Simulation summary

## Na2CrPa2Se6 [P-1]
HSE06 hybrid DFT results
calculated band gap: 1.97 eV

## monoclinic RbRaVS4 [P2_1/m]
HSE06 hybrid DFT results
calculated band gap: 2.56 eV

## tetragonal ScRuRhSi2 [I-4m2]
r2SCAN meta-GGA results
calculated band gap: 0.00 eV

## triclinic K2NF7 [P-1]
HSE06 hybrid DFT results
calculated band gap: 4.52 eV

## monoclinic CsIr(PO4)2 [C2/m]
HSE06 hybrid DFT results
calculated band gap: 1.53 eV

## tetragonal Na2Al(OH)4Cl [P4/nmm]
HSE06 hybrid DFT results
calculated band gap: 6.48 eV

## trigonal KTi3Si2O(PO4)6 [P-31c]
HSE06 hybrid DFT results
calculated band gap: 0.20 eV

## Ba2PaVO6 [Fm-3m]
r2SCAN meta-GGA results
calculated band gap: 0.62 eV

## C18H28N2Si2 [P-1]
HSE06 hybrid DFT results
calculated band gap: 3.85 eV

## monoclinic InGaCrF6 [C2]
HSE06 hybrid DFT results
calculated band gap: 3.70 eV

## β-lithium metatitanate
GW (G0W0@r2SCAN) results
calculated band gap: 5.34 eV

## trigonal CsAgMnCl6 [P312]
r2SCAN+U+rVV10 results
calculated band gap: 0.07 eV

## orthorhombic cesium chromium triiodide (CsCrI3) [Pbcn]
HSE06 hybrid DFT results
calculated band gap: 2.31 eV

## trigonal K2U(PO4)2 [P-3]
HSE06 hybrid DFT results
calculated band gap: 3.56 eV

## C22H12S4 [C2/c]
r2SCAN+rVV10 results
calculated band gap: 1.59 eV

## monoclinic PtI3Br [Cc]
r2SCAN+rVV10 results
calculated band gap: 0.79 eV